DFT-r2SCAN predicts that AlB3Sb4 (#215) (+6.75% shear, axes [001] and [110]) has a strain energy per atom of 21.05 meV atom⁻¹ and a shearing stress (τ) of 4.792 GPa. PET-OMAD-S (machine-learned potential) predicts that alpha-pentatantalum trisilicide (#140) (+2.4% equibiaxial strain in (001)) has a strain energy per atom of 21.17 meV atom⁻¹ and a mean biaxial stress (tension positive) of 8.689 GPa.